Calculated properties

ordered ScIn0.5Ga0.5O3 [P-3m1]; PBEsol; hole mass (harmonic mean over directions): 0.685 m_e
Ni3Pt5 [Cmm2]; MEAM (force field); bulk modulus: 247 GPa